Q: What does HISS give for Fe on Si's site in 3C-SiC (F-43m) (net spin 3 μB at charge +1 and 4 μB at charge 0) (remark: such barriers missed their lab check, and real ones can be far lower)?
A: The Marcus-theory energy barrier to hole capture, initial charge 0 is 0.07 eV.